According to HSE06 ΔSCF, a Si atom (bonded to 4 O at 1.58 to 1.77 Å; 2.4 Å from the defect's centre; 5.3 Å into the amorphous SiO2 from the other interface) at interstitial H (charge +1; 5.7 Å into the amorphous SiO2 from the interface) in a stack of bilayer of a-HfO2 on top of a-SiO2 (remark: atoms' shifts narrowly missed their lab check; one small model of the interface; the frozen core made Si's shifts 12% too large in test molecules) has a XPS binding-energy shift of Si 2p from the same atom's defect-free value of 1.68 eV.
According to optB86b-vdW on r2SCAN geometries, vacancy-assisted Ca migration in ruthenium monosilicide in Pm-3m, No. 221 (substitutional on the Si site, paired with V_Si) (remark: not checked against measurements; activation energies built on it missed their lab check) has an activation energy for migration in three dimensions of 2.33 eV and a maximum saddle-point energy of the dopant-moving jumps, with the lowest dopant–vacancy pair as zero of 2.33 eV.